crystal	system	method	remark	initial-state Zn 1s binding-energy shift (relative to its element's mean in the defect-free film) [eV]	initial-state Zn 1s binding-energy shift (relative to the same atom without the defect) [eV]
a-InGaZnO4 (low density, 5.24 g/cc)	Zn atom (bonded to 4 O; 3.61 Å from the defect) at interstitial H (charge -1; as a hydroxyl; nearest metals Zn at 2.6 Å, In at 2.7 Å, In at 2.7 Å, Ga at 3.0 Å and Ga at 3.3 Å)	r2SCAN	not checked against measurements; a learned potential made the glass; metals trap two of the electrons, and in HSE06 such forms are almost never as stable as charge +1; includes a lasting rearrangement of the glass; without the cell's charged background, about 0.2 eV higher per unit of positive charge; with the core hole its sign may differ	0.07	0.09